Simulation summary

Formula, Space group, Case, Functional, Remark, Result
Ga4AlInN4SbP, Cm, -, SOGGA, -, cell volume per atom 14.9 A^3/atom
Ba2BiRb2Sb, P-4m2, -, r²SCAN, -, electron effective mass m* 0.23 m_0
Cl6Cs2LiSc, P-3m1, -, PET-OMat-S (machine-learned potential), -, VRH shear modulus G 5.14 GPa; modulus of elasticity (Hill average) 13.50 GPa; elastic modulus C11 23.02 GPa; elastic modulus C12 7.49 GPa; elastic modulus C13 3.09 GPa; elastic modulus C33 35.84 GPa
VSnO4, I41md, -, HSE, -, computed energy band gap 2.61 eV
ordered Ga0.75Al0.25N, I-42m, uniaxial strain ε = -1.5% along [001], PBEsol on HSE06 bands + spin-orbit coupling, doubtful, Tr(μ_h)/3 at T = 300 K 58.68 cm²/Vs; hole mobility along the stress direction at 300 K 63.04 cm²/Vs; mean hole mobility transverse to the applied stress at 300 K 56.51 cm²/Vs
Rb4Li4TeSe3, I4mm, -, GGA-PBEsol, -, average high-frequency dielectric constant 4.316; n_∞ (orientational average) 2.078; optical birefringence (extraordinary minus ordinary) -0.067
Mg2RhAl3, R-3m, -, r²SCAN, -, cell volume per atom 16.6 A^3/atom
Al3In4P4Sb3, R3m, -, GGA-PBEsol, without LO-TO splitting, highest optical phonon frequency at Γ 427 1/cm